Simulation summary

LDA predicts that ordered Ge0.875Si0.125 (P-4m2, no. 115) (+2% [100] uniaxial strain) has a total energy per atom referenced to zero strain of 3.359 meV atom⁻¹ and a uniaxial stress (+ tensile, − compressive) of 2.257 GPa. MEAM (force field) gives CrCo3 (Pm-3m) an arithmetic mean of the Voigt and Reuss shear moduli of 76.20 GPa, a Young's modulus E in the Hill approximation of 203.3 GPa, an elastic stiffness coefficient c11 of 284.3 GPa, an elastic stiffness coefficient c12 of 163.8 GPa, an elastic stiffness coefficient c44 of 89.17 GPa and a Poisson's ratio νH in the Hill approximation of 0.334.